Computed values

Calculations on Li2BaMg2Ga2 in R-3m with hybrid DFT (HSE06) yield an elastic constant C33 of 64.96 GPa, an elastic constant C44 of 16.12 GPa, a Poisson's ratio (Hill average) of 0.241, a longitudinal speed of sound in a polycrystal of 4.118 km/s, a transverse speed of sound in a polycrystal of 2.405 km/s and an elastic Debye temperature of 273.4 K.
Calculations on Cs2Al2As2S in C2/m (at 8 GPa) with DFT-PBEsol yield a volume of 23.8 Å³ per atom.
With PET-OMat-S (machine-learned potential), we obtain for CaCu2P2 in I4/mmm (remark: without LO-TO splitting) a highest zone-center phonon frequency of 381 cm⁻¹.
Calculations on RbPbSbBr2Cl4 in C2 with PET-MAD-S 1.6 (machine-learned potential) yield a volume of 37.2 Å³ per atom.
Calculations on AlB4P5 in R3m with r²SCAN+SOC yield a density of states within about 0.2 eV of the Fermi level of 0.057 states/eV per atom.
With rMS-RPBEl, we obtain for BaSc2Y in P4/mmm (remark: doubtful: it includes the strain energy of another functional's geometry) a formation energy of 0.26 eV per atom.
With DFT-PBEsol, we obtain for ZnAl2SeTe3 in P1 (remark: doubtful) a hole mass (harmonic mean over directions) of 0.308 m_e.
Calculations on LaFeIrSi2 in I-4m2 with MACE-MPA-0 (machine-learned potential) yield a shear modulus (Hill average) of 80.15 GPa, a Young's modulus (Hill average) of 200.2 GPa, an elastic constant C11 of 246.6 GPa, an elastic constant C12 of 80.25 GPa, an elastic constant C13 of 86.75 GPa and an elastic constant C33 of 198.7 GPa.
Calculations on NbCdGa2 in P4/mmm with optB88-vdW yield a lowest optical phonon at the zone centre (negative if imaginary) of 120.9 cm⁻¹.
Calculations on YAl in Cmcm with SCAN+rVV10 yield a density of states within about 0.2 eV of the Fermi level of 0.943 states/eV per atom and a mean Fermi velocity of 3.219 10⁵ m/s.
Calculations on Rb2AsOF5 in I4mm (biaxial ε_∥ = +0.5%, (110) plane) with hybrid DFT (HSE06) yield a computed smallest direct gap of 5.474 eV.
Calculations on Cd3Y6Al2In in Immm with HSE12s yield a density of states within about 0.4 eV of the Fermi level of 0.528 states/eV per atom.
Calculations on ZnSbP in P1 with hybrid DFT (HSE06) yield a computed band gap of 0.24 eV.
With G0W0+BSE, we obtain for cubic ZnO2 (biaxial ε_∥ = -0.5%, (110) plane) (remark: doubtful: the k-points may have missed a band edge, or a crossing of bands) an energy of the lowest bright exciton of 4.552 eV.
Calculations on CuFe2IO6 in R3 with SevenNet-0 (machine-learned potential) (remark: without LO-TO splitting) yield a highest zone-center phonon frequency of 613 cm⁻¹.
Calculations on Al4SnSb2Te in I-42m with PET-OMAD-S (machine-learned potential) yield an elastic constant C44 of 33.34 GPa, a highest zone-centre vibration of the computed cell of 338.4 cm⁻¹, a Poisson's ratio (Hill average) of 0.264, a longitudinal speed of sound in a polycrystal of 4.388 km/s, a transverse speed of sound in a polycrystal of 2.484 km/s and an elastic Debye temperature of 266.1 K.